PW91 predicts that Li2TaNbO6 (space group R-3) has a lowest zone-centre optic mode frequency (negative when imaginary) of -98.51 cm^-1.
r²SCAN gives YGa4N5 (space group C2/m) a lowest zone-centre optic mode frequency (negative when imaginary) of -135.2 cm^-1.